DFT results

Calculations on delta-Al3Ni2 (P-3m1, No. 164) (under uniaxial strain of -1% in the [11-20] direction) with MEAM (force field) yield a minimum optical phonon frequency ω_min at the Γ point (imaginary modes negative) of 202.4 cm⁻¹.

With MACE-MPA-0 (machine-learned potential), we obtain for Ag2TiCrS4 (P2/m) a minimum optical phonon frequency ω_min at the Γ point (imaginary modes negative) of -56.02 cm⁻¹.